Calculated properties

At the TPSS level, LaYAl2O6 (space group Fm-3m) shows a computed bandgap of 3.16 eV.
In the lab, unstrained GaN (P63mc) shows a band gap of 3.39 eV (300 K). At the PBE0@PBE level, α-gallium nitride (biaxial ε∥ = -1.5%, (0001) plane) shows a computed bandgap of 3.68 eV.